DFT results

PET-OMAD-S (machine-learned potential) run on AuYLaSi₃ (Fmmm), Cd substituting for Au (Cd(Au)), 1 out of 4 finished: substitutional energy = 1.63 eV
DFT-PBEsol run on ZrNb2P (Cmcm), Ta substituting for Nb, 1 in 12 finished: density of electronic states g(E) within roughly 0.4 eV on either side of the Fermi level = 0.542 states/eV per atom
DFT-PBEsol run on BaSrPt2In4 (P-1) finished: crystal density = 9.003 g/cm^3, average distance from each atom to its closest neighbor = 2.862 Å, lattice parameter a = 5.975 Å, unit cell dimension b = 8.730 Å, lattice parameter c = 9.138 Å, average distance between Ba and its 13 nearest neighbours = 3.488 Å
DFT (LDA) run on Co₂Ti₂Y (I4/mmm), Ni substituting for Co (Ni(Co)), 1 out of 10 finished: density of electronic states g(E) within roughly 0.4 eV on either side of the Fermi level = 0.854 states/eV per atom
DFT-r2SCAN run on Nb4O5 (P42/nmc), (001) surface, 9.6 Å film finished: work function = 4.19 eV
r2SCAN-L run on NiV₂Ta₃ (Cmmm) finished: density of electronic states g(E) within roughly 0.4 eV on either side of the Fermi level = 1.171 states/eV per atom
DFT-HSE06 run on copper zinc tin selenide (Cu₂ZnSnSe₄) (I4̄2m), In substituting for Cu (In(Cu)), 1 out of 10 finished: computed highest occupied to lowest unoccupied eigenvalue gap = 0.000 eV
DFT-PBEsol run on CrMoV₂ (P4/mmm) finished: lowest ω_opt(Γ) (< 0 if imaginary) = 160.4 cm-1
DFT-PBEsol run on AlCs₆Sb₃ (P2₁/m) finished: formation energy per atom = -0.46 eV/atom
rev-vdW-DF2 run on copper(II) cyanamide (CuCN₂) (Cmcm), two-dimensional crystal, 2 monolayers (remark: doubtful) finished: density of electronic states g(E) within roughly 0.4 eV on either side of the Fermi level = 0.238 states/eV per atom
DFT-PBEsol run on Pt6Al8Si (R-3) finished: formation energy per atom = -0.94 eV/atom
MACE-MPA-0 (machine-learned potential) run on (001)-oriented Pt₄Fe₃Ti₂ surface (C2/m), 7.7 Å thick film finished: specific surface energy = 2.30 J m⁻²
DFT-r2SCAN run on Ga₃RuSc₃Ge₂ (P31m) finished: density of electronic states g(E) within roughly 0.4 eV on either side of the Fermi level = 0.268 states/eV per atom
SevenNet-0 (machine-learned potential) run on ordered Mg₀.₅Zn₀.₂₅Hg₀.₂₅SiAs₂ (Pm) finished: bulk modulus = 48 GPa
DFT (LDA) run on Cd₄BeTe₅ (Cm), Sb substituting for Te (Sb(Te)) (next to 1 Be), 1 out of 15 finished: computed widest gap in the density of states around E_F = 0.615 eV, computed highest occupied to lowest unoccupied eigenvalue gap = 0.000 eV
DFT-PBEsol run on MgZn5GeO8 (Immm) finished: hole eff. mass (directional harmonic avg.) = 0.834 m_0, Voigt–Reuss–Hill shear modulus = 67.18 GPa, VRH Young's modulus = 177.0 GPa, highest phonon frequency at q = 0 for the cell used in the calculation = 584.1 cm-1, ΔH_mix relative to Mg₆GeO₈ (Fm3̄m) and Zn₆GeO₈ (Fm3̄m) = -1.576 meV per atom, isotropic Poisson ratio (VRH) = 0.317